DFT-r2SCAN predicts that a Ge vacancy near the interface of SiO2 on Si0.5Ge0.5(001) strained to Si (9.0 Å into the Si0.5Ge0.5 from interface 2, at a site bonded to 2 Ge + 2 Si) (remark: one site in one model; one charge is only metastable; a nearby site is lower; a lower state of another sort isn't counted; the defect moves or rebonds away from this site; not converged with the cell's size; the same calculation in HSE06 missed its lab check) has an E(-2/-3) − EV, with EV of Si0.5Ge0.5 of 0.81 eV.